Calculations on H5 Rb1 (C2/m, #12) with r²SCAN shifted to the HSE06 gap yield an energy at which direct absorption first reaches 1 per micrometre of 3.62 eV, a calculated absorption onset relative to the band gap of 0.35 eV, an energy at which direct absorption first reaches 10 per micrometre of 3.73 eV, an absorption coefficient at 589 nm from direct transitions of 0.00 per μm and a photovoltaic efficiency limit of a 0.5 μm film from direct optical transitions of 0.7 %.

With r²SCAN+U shifted to the HSE06 gap, we obtain for Co1 F6 Zn2 (C2/c, #15) an energy at which direct absorption first reaches 1 per micrometre of 5.28 eV, a calculated absorption onset relative to the band gap of 0.77 eV, an energy at which direct absorption first reaches 10 per micrometre of 6.94 eV, an absorption coefficient at 589 nm from direct transitions of 0.00 per μm and a photovoltaic efficiency limit of a 0.5 μm film from direct optical transitions of 0.0 %.

Calculations on Ag2MgCoF6 (P21/c) with r²SCAN+U shifted to the HSE06 gap yield an energy at which direct absorption first reaches 1 per micrometre of 4.25 eV, a calculated absorption onset relative to the band gap of 1.02 eV, an energy at which direct absorption first reaches 10 per micrometre of 6.36 eV, an absorption coefficient at 589 nm from direct transitions of 0.00 per μm and a photovoltaic efficiency limit of a 0.5 μm film from direct optical transitions of 0.1 %.

Calculations on C<sub>10</sub>H<sub>10</sub>Cu<sub>3</sub>N<sub>4</sub>O<sub>12</sub> (P2<sub>1</sub>/c, #14) with r²SCAN+rVV10 shifted to the HSE06 gap yield an energy at which direct absorption first reaches 1 per micrometre of 3.65 eV, a calculated absorption onset relative to the band gap of 0.03 eV, an energy at which direct absorption first reaches 10 per micrometre of 3.70 eV, an absorption coefficient at 589 nm from direct transitions of 0.00 per μm and a photovoltaic efficiency limit of a 0.5 μm film from direct optical transitions of 0.7 %.

Calculations on Cs1 Cu3 O2 (P-3m1, #164) with r²SCAN shifted to the HSE06 gap yield an energy at which direct absorption first reaches 1 per micrometre of 2.94 eV, a calculated absorption onset relative to the band gap of 0.15 eV, an energy at which direct absorption first reaches 10 per micrometre of 3.44 eV, an absorption coefficient at 589 nm from direct transitions of 0.00 per μm and a photovoltaic efficiency limit of a 0.5 μm film from direct optical transitions of 4.9 %.

Calculations on Li1 O5 Rb1 Si2 (P2<sub>1</sub>, #4) with r²SCAN shifted to the HSE06 gap yield an energy at which direct absorption first reaches 1 per micrometre of 6.94 eV, a calculated absorption onset relative to the band gap of 0.32 eV, an energy at which direct absorption first reaches 10 per micrometre of 8.57 eV, an absorption coefficient at 589 nm from direct transitions of 0.00 per μm and a photovoltaic efficiency limit of a 0.5 μm film from direct optical transitions of 0.0 %.

Calculations on C<sub>8</sub>H<sub>24</sub>Cl<sub>4</sub>N<sub>2</sub>Pb (Cmc2<sub>1</sub>, #36) with r²SCAN shifted to the HSE06 gap + spin-orbit coupling yield an energy at which direct absorption first reaches 1 per micrometre of 3.05 eV, a calculated absorption onset relative to the band gap of 0.01 eV, an energy at which direct absorption first reaches 10 per micrometre of 4.22 eV, an absorption coefficient at 589 nm from direct transitions of 0.00 per μm and a photovoltaic efficiency limit of a 0.5 μm film from direct optical transitions of 3.8 %.

Calculations on C8H13CdCl2N5O4 (P-1) with r²SCAN+rVV10 shifted to the HSE06 gap yield an energy at which direct absorption first reaches 1 per micrometre of 4.47 eV, a calculated absorption onset relative to the band gap of 0.02 eV, an energy at which direct absorption first reaches 10 per micrometre of 4.55 eV, an absorption coefficient at 589 nm from direct transitions of 0.00 per μm and a photovoltaic efficiency limit of a 0.5 μm film from direct optical transitions of 0.0 %.

With r²SCAN+U shifted to the HSE06 gap, we obtain for F6 Ra1 V1 (C2/m, #12) an energy at which direct absorption first reaches 1 per micrometre of 3.39 eV, a calculated absorption onset relative to the band gap of 0.15 eV, an energy at which direct absorption first reaches 10 per micrometre of 6.21 eV, an absorption coefficient at 589 nm from direct transitions of 0.00 per μm and a photovoltaic efficiency limit of a 0.5 μm film from direct optical transitions of 0.6 %.

With r²SCAN+U+rVV10 shifted to the HSE06 gap, we obtain for C10H22MnN4O16P4 (P-1) an energy at which direct absorption first reaches 1 per micrometre of 5.91 eV, a calculated absorption onset relative to the band gap of 1.15 eV, an energy at which direct absorption first reaches 10 per micrometre of 6.07 eV, an absorption coefficient at 589 nm from direct transitions of 0.00 per μm and a photovoltaic efficiency limit of a 0.5 μm film from direct optical transitions of 0.0 %.

Calculations on C<sub>2</sub>H<sub>12</sub>F<sub>6</sub>N<sub>2</sub>O<sub>6</sub>P<sub>2</sub>U<sub>2</sub> (P-1, #2) with r²SCAN+rVV10 shifted to the HSE06 gap yield an energy at which direct absorption first reaches 1 per micrometre of 3.44 eV, a calculated absorption onset relative to the band gap of 0.06 eV, an energy at which direct absorption first reaches 10 per micrometre of 6.65 eV, an absorption coefficient at 589 nm from direct transitions of 0.00 per μm and a photovoltaic efficiency limit of a 0.5 μm film from direct optical transitions of 1.2 %.

With r²SCAN+rVV10 shifted to the HSE06 gap, we obtain for C18H30N12NiO8S6 (P-1) an energy at which direct absorption first reaches 1 per micrometre of 3.47 eV, a calculated absorption onset relative to the band gap of 0.01 eV, an energy at which direct absorption first reaches 10 per micrometre of 4.17 eV, an absorption coefficient at 589 nm from direct transitions of 0.00 per μm and a photovoltaic efficiency limit of a 0.5 μm film from direct optical transitions of 0.7 %.

Calculations on Br6 Ca1 Na1 Sm1 (P-31c, #163) with r²SCAN+rVV10 shifted to the HSE06 gap (remark: 4f levels left out) yield an energy at which direct absorption first reaches 1 per micrometre of 5.39 eV, a calculated absorption onset relative to the band gap of 0.26 eV, an energy at which direct absorption first reaches 10 per micrometre of 5.54 eV, an absorption coefficient at 589 nm from direct transitions of 0.00 per μm and a photovoltaic efficiency limit of a 0.5 μm film from direct optical transitions of 0.0 %.

With r²SCAN shifted to the HSE06 gap + spin-orbit coupling, we obtain for O7 P2 Pb2 (P-1, #2) an energy at which direct absorption first reaches 1 per micrometre of 4.96 eV, a calculated absorption onset relative to the band gap of 0.24 eV, an energy at which direct absorption first reaches 10 per micrometre of 5.33 eV, an absorption coefficient at 589 nm from direct transitions of 0.00 per μm and a photovoltaic efficiency limit of a 0.5 μm film from direct optical transitions of 0.0 %.

With r²SCAN+rVV10 shifted to the HSE06 gap, we obtain for Tl2TmInBr6 (R3) (remark: 4f levels left out) an energy at which direct absorption first reaches 1 per micrometre of 3.50 eV, a calculated absorption onset relative to the band gap of 0.17 eV, an energy at which direct absorption first reaches 10 per micrometre of 3.74 eV, an absorption coefficient at 589 nm from direct transitions of 0.00 per μm and a photovoltaic efficiency limit of a 0.5 μm film from direct optical transitions of 1.4 %.

Calculations on Cs2 In2 O16 Te6 (P-1, #2) with r²SCAN shifted to the HSE06 gap yield an energy at which direct absorption first reaches 1 per micrometre of 4.44 eV, a calculated absorption onset relative to the band gap of 0.08 eV, an energy at which direct absorption first reaches 10 per micrometre of 4.91 eV, an absorption coefficient at 589 nm from direct transitions of 0.00 per μm and a photovoltaic efficiency limit of a 0.5 μm film from direct optical transitions of 0.0 %.